Calculated properties

AsBiGaIn (space group R3m, rhombohedral)
functional: SCAN
remark: doubtful: it includes the strain energy of another functional's geometry
formation energy: -0.15 eV per atom

AlCu₂O₄Sc (space group C2/m, monoclinic)
functional: DFT (PBE)
formation energy: -2.18 eV per atom

Pb2SnSSe2 (space group Immm)
functional: MACE-MPA-0 (machine-learned potential)
formation energy: -0.51 eV per atom

δ-Al₃Ni₂
functional: DFT (PBEsol)
remark: doubtful: it includes the strain energy of another functional's geometry
formation energy: -0.62 eV per atom
experimental value: formation enthalpy = -283 kJ/mol (δ, 298 K)

B₂O₇PbSc₂ (space group R32, rhombohedral)
functional: DFT (r2SCAN)
formation energy: -2.81 eV per atom

NbO₆RuSr₂ (space group I4/m, tetragonal)
functional: DFT (PBEsol)
remark: doubtful: it includes the strain energy of another functional's geometry
formation energy: -2.52 eV per atom

CsNaNbSe₂ (space group P3m1, trigonal)
functional: DFT (PBEsol)
remark: doubtful: it includes the strain energy of another functional's geometry
formation energy: -0.57 eV per atom

Al₂GaN₃ (space group Cm, monoclinic), Cm order with 44% unlike pairs
functional: revPBE+D3
remark: doubtful: it includes the strain energy of another functional's geometry
formation energy: -1.03 eV per atom

Co₄NiSi₁₀ (space group R3̄m, rhombohedral)
functional: DFT (LDA)
remark: doubtful: it includes the strain energy of another functional's geometry
formation energy: -0.49 eV per atom

N₈Si₃Zr₃ (space group P6̄, hexagonal)
functional: DFT (PBEsol)
formation energy: -1.16 eV per atom

MoSi2-type PdTi₂
functional: PET-OMat-S (machine-learned potential)
remark: doubtful: it includes the strain energy of another functional's geometry
formation energy: -0.45 eV per atom

copper scandium oxide (space group P6̄m2, hexagonal)
functional: DFT (PBE)
formation energy: -2.00 eV per atom